Computed values

Formula	Symmetry	Method	G [GPa]	Modulus of elasticity [GPa]
Co1 Ir1 La2 O6	P2₁/c, No. 14	r2SCAN+U	43	120
Co1 Ni1 Ta1	Imma, No. 74	DFT-r2SCAN	104	270